{"formula": "Ta(NMe2)5 adsorbed on amorphous Al2O3 with 7.2 F per nm²", "case": "coverage 0.45 per nm², intact", "xc": "r2SCAN+rVV10", "remark": "partly dissociated, with a bond stretched by over 18%; one small patch, and a learned potential made the glass; the surface is metastable, as it has a lower form; a bond of the surface opens", "shortest Ta_ads–F_surf bond distance [angstrom]": 2.28, "shortest N_ads–Al_surf bond distance [angstrom]": 1.88, "largest adsorption-induced change in Ta-N bond length [angstrom]": 0.385, "largest adsorption-induced change in C-N bond length [angstrom]": 0.042, "largest adsorption-induced change in C-H bond length [angstrom]": -0.013}